{"compound": "A15 trichromium silicide", "method": "PBEsol with the coupling to phonons", "Sommerfeld coefficient γ [mJ/(mol K²)]": 8.23}
{"compound": "HfBeSi", "space_group": "No. 194", "method": "PBEsol with the coupling to phonons", "Sommerfeld coefficient γ [mJ/(mol K²)]": 0.99}
{"compound": "TaBeB", "space_group": "No. 187", "method": "PBEsol with the coupling to phonons", "Sommerfeld coefficient γ [mJ/(mol K²)]": 0.39}
{"compound": "Th2CN", "space_group": "No. 166", "method": "PBEsol with the coupling to phonons", "Sommerfeld coefficient γ [mJ/(mol K²)]": 4.77}